Simulation summary

| compound | space group | theory | avg. distance from Mg to its 10 NNs [Å] |
|---|---|---|---|
| Ba₂MgSn₂ | C2/m | DFT (PBEsol) | 3.446 |